Calculated properties

compound  symmetry  method  remark  net magnetization [μ_B/atom]
FeSe3Ta  P21/m  r²SCAN+rVV10  -  0.00
MnTlY  P-62m  r2SCAN  the magnetic order is undecided  0.53
CdMgS2  Cmmm  r²SCAN+rVV10  -  0.00
BaCdO8S2  P321  HSE06  -  0.00
Pt7Sb4Sm3  C2/m  r2SCAN  4f moments left out  0.00
Li5Cu2Al  P4mm  PBE  -  0.00
Y2Tc3Os  R-3m  r2SCAN  -  0.00
Mg2O6TeTi  P-3  r²SCAN+rVV10  -  0.00